At the DFT (LDA) level, an atomically thin sheet of HfSSe (remark: doubtful) shows an ionization potential (IP) of 6.61 eV. At the PET-OMat-S (machine-learned potential) level, Al4Co3Pt [P4/mmm] shows a polycrystalline shear modulus in the Voigt-Reuss-Hill approximation of 88.40 GPa, an aggregate Young's modulus Y (VRH) of 227.4 GPa, a C11 of 301.0 GPa, a C12 of 84.93 GPa, a C13 of 149.4 GPa and a C33 of 228.2 GPa. According to DFT-PBEsol, CuMnS2 [R-3m] (cell parameters taken from MnPdS2) has a mean NN distance of 2.238 Å and an avg. NN distance at the Cu site (2 neighbors) of 2.224 Å. According to SevenNet-l3i5 (machine-learned potential), CdHgSeTe4Zn3 [Pm] (uniaxial ε_[010] = +3%, ε_⊥ = 0) has a strain energy of 5.334 meV/atom and a uniaxial stress σ (positive in tension) of 1.795 GPa. At the r2SCAN+D3(BJ) level, CaCl6Pd [R-3m] shows a m_h* (harmonic average over directions) of 2.580 m_e. According to DFT (LDA), AlGaS4Zn [I-4] (at 2 gigapascals) has a calculated energy gap of 2.78 eV. According to DD-r2SCANH, C2Cl4N3P [Cmcm] (-1% axial strain in the [001] direction) has a calculated lowest direct bandgap of 6.915 eV. At the DFT-PBEsol level, AsIn2P5Sb2 [I-4m2] shows a lowest zone-center optical phonon frequency (negative if imaginary) of 35.74 cm^-1. According to rev-vdW-DF2, FeBi2 [I4/mcm] (spins up-down-up-down) has a net spin moment of 0.00 Bohr magnetons per atom. At the DFT (r2SCAN) level, BaCu2Ir [R-3m] (cell parameters taken from BaNiCu2) shows a mean NN distance of 2.597 Å and an avg. NN distance at the Ir site (6 neighbors) of 2.439 Å. According to hybrid DFT (HSE06), Bi6Se5 [C2/m] has a density of electronic states g(E) within roughly 0.4 eV on either side of the Fermi level of 0.368 states/eV per atom. According to TM, Zr6GeBi2 [P-62m] (P-62m order with 42% unlike pairs) has a density of electronic states g(E) within roughly 0.4 eV on either side of the Fermi level of 0.614 states/eV per atom. At the r2SCAN+SOC level, Fe2Ni2PdPt [P4/mmm] shows a density of electronic states g(E) within roughly 0.2 eV on either side of the Fermi level of 0.973 states/eV per atom, a largest on-site spin moment of 3.136 μB and a maximum absolute m_orb over all atomic sites of 0.062 μB. At the DFT-PBEsol level, CoY2Zn2 [Immm] (at 15 gigapascals) shows a density of electronic states g(E) within roughly 0.2 eV on either side of the Fermi level of 0.586 states/eV per atom. At the DFT-PBEsol level, CdCs2Se3SnTe [P2_1] shows a mean atomic volume of 33.8 Å³/atom. According to PET-OMat-S (machine-learned potential), MoRuCo [P63/mmc] (remark: without LO-TO splitting) has a top zone-centre optical mode of 256 cm^-1.